First-principles data

At the MACE-MPA-0 (machine-learned potential) level, TaMo<sub>3</sub>Ir<sub>8</sub>Co<sub>4</sub> (Cm) shows a heat of formation of -0.28 eV per atom.
According to r2SCAN meta-GGA, the IrSnSe(110) surface (P2<sub>1</sub>/c) (d<sub>slab</sub> = 8.6 Å) has a surface energy γ of 1.32 J/m^2.
At the vdW-DF3-opt1 level, a neutral vacant Al site (12-fold site) in Ti<sub>2</sub>CoAl<sub>2</sub> (I4mm) (25-atom supercell) shows a D(E) averaged from about 0.4 eV below to about 0.4 eV above E<sub>F</sub> of 0.947 states/eV per atom.
At the GGA-PBEsol level, MgCdS2 (Cm) shows a Debye temperature from elastic constants of 262.1 K.
At the TPSS level, Mg<sub>3</sub>ScAlSiO<sub>8</sub> (Cm) shows a calculated E<sub>gap</sub> of 3.41 eV.
According to GGA-PBEsol, Br-site S (site 1 of 3) in Rb<sub>2</sub>CuBr<sub>3</sub> (Pnma) (1 of 24 replaced) has a total spin moment per cell of 0.994 μ_B and a largest single-site spin moment (m<sub>max</sub>) of 0.256 μ_B.
At the HSE06 hybrid DFT level, YNbSe<sub>4</sub> (I4<sub>1</sub>/a) shows a calculated E<sub>gap</sub> of 1.14 eV.
According to HSE06 hybrid DFT, Mn-site Cr in MnPtSe<sub>4</sub> (C2/m) (1 of 6 replaced) (remark: not the ground state; doubtful: the moment doesn't fit the electron count, so bands are partly filled on this k-mesh) has a calculated energy gap between occupied and unoccupied states of 0.000 eV, a total spin moment per cell of 17.75 μ_B and a largest single-site spin moment (m<sub>max</sub>) of 3.788 μ_B.